Computed values

PBEsol ΔSCF on r²SCAN+rVV10 geometries run on (101) face of alpha-cristobalite (SiO2) bearing 4.9 NH2 groups per square nanometer, C atom (in C3H9Si; bonded to 3 H and Si; one of 3 alike) of the adsorbed product of the step N-H* + SiMe3(NMe2) → N-SiMe3* + HNMe2, coverage = 0.61/nm2 (remark: not checked against measurements; one of several forms of this termination; the surface is metastable, as it has a lower form; the product may have lower forms) finished: EB(C 1s) − EB(C 1s of C bonded to 3 H and one Si in SiMe3(NMe2) gas) = -1.16 eV